Q: What does r2SCAN+rVV10 give for GdSI [Pmmn] (at 600 K)?
A: The κL is 0.84 W m-1 K-1, the phonon thermal conductivity of the isotopically pure crystal is 0.85 W m-1 K-1, the κph with boundary scattering for 100 nm grains is 0.77 W m-1 K-1, the lattice thermal diffusivity is 0.72 mm²/s, the constant-volume heat capacity is 1.17 MJ/(m³ K) and the anharmonic phonon linewidth as a percentage of phonon frequency (weighted by heat capacity) is 5.9.

Q: What does HSE06+SOC give for CB electrons in rhombohedral As2 Sn1 Zn1 [R3m, No. 160]?
A: The maximum PF/τ at 300 K with a Seebeck coefficient of at least 100 μV/K in magnitude is 1.4 ×10¹⁰ W/(m K² s) and the maximum PF/τ at 600 K with a Seebeck coefficient of at least 100 μV/K in magnitude is 26 ×10¹⁰ W/(m K² s).

Task: estimate the HSE result for Ti2VO6 [Pnnm].
Answer: clamped-ion dielectric permittivity ε(∞) 5.67, RI 2.38, Δn 0.268, R (below Eg) 0.167 and electronic polarizability 14.2 Å³ per formula unit

Q: What does r2SCAN+rVV10 give for tetragonal Na1 Rb1 S1 [P4/nmm, No. 129] (for T = 300 K)?
A: The intragrain lattice thermal conductivity along a for a grain size of 100 nm is 1.7 W m-1 K-1, the grain-interior phonon thermal conductivity parallel to b at 100 nm grain size is 1.7 W m-1 K-1 and the lattice thermal conductivity along the c axis within a single 100 nm grain is 1.1 W m-1 K-1.